DFT results

compound  case  theory  remark  result
SiH2I2 on Si-terminated h-MoSi2(10-11)  -  optB88-vdW//rev-vdW-DF2  the same calculation in rev-vdW-DF2 missed its lab check  adsorption energy ΔE_ads (exothermic negative) -0.73 eV; ΔE_form with HI, SiH4 and H2 gases as the energy reference -2.09 eV
SiMe3Cl adsorbed on 4H-SiC(0001), with one H on each top Si atom  adsorbed without dissociation, 1.02/nm²  RPBE-D3//r2SCAN+rVV10  not checked against measurements  adsorbate binding energy Eb (more negative = stronger binding) -0.32 eV
HfCl4 adsorbed on bare Si(100), with buckled dimers (p(2×2))  coverage 0.85 per nm², intact  rev-vdW-DF2//r2SCAN+rVV10  the same calculation in r2SCAN+rVV10 missed its lab check; at best metastable, as a reacted form is lower in r2SCAN+rVV10  adsorbate binding energy Eb (more negative = stronger binding) -1.37 eV
SiH(NMe2)3 adsorbed on bare θ-TaN(0001), ending in Ta  coverage 1.12 per nm², intact  vdW-DF2  the same calculation in r2SCAN+rVV10 missed its lab check; the surface is metastable, as it has a lower form; at best metastable, as a reacted form is lower in r2SCAN+rVV10  adsorbate binding energy Eb (more negative = stronger binding) -0.83 eV
B2H6 adsorbed on α-cristobalite SiO2(101) with 2.4 OSiMe3 and 2.4 OH per nm²  coverage 0.61 per nm², intact  HSE06-D3//r2SCAN+rVV10  not checked against measurements; one of several forms of this termination  adsorbate binding energy Eb (more negative = stronger binding) -0.35 eV
H2S adsorbed on bare TiC(100)  coverage 0.82 per nm², intact  vdW-DF2  the same calculation in r2SCAN+rVV10 missed its lab check; at best metastable, as a reacted form is lower in r2SCAN+rVV10  adsorbate binding energy Eb (more negative = stronger binding) -0.41 eV
SiI(CH3)3 adsorbed on the Mo(110) surface  -  optB88-vdW//rev-vdW-DF2  the same calculation in rev-vdW-DF2 missed its lab check  adsorption energy ΔE_ads (exothermic negative) -1.17 eV; formation energy w.r.t. CH4(g) + SiH4(g) + HI(g) + H2(g) -1.40 eV
SiMe3Cl adsorbed on fluorinated monoclinic HfO2(-111), with 18.3 F per nm²  adsorbed without dissociation, 0.76/nm²  HSE06-D3//r2SCAN+rVV10  not checked against measurements; the surface is metastable, as it has a lower form; a bond of the surface opens  adsorbate binding energy Eb (more negative = stronger binding) -0.93 eV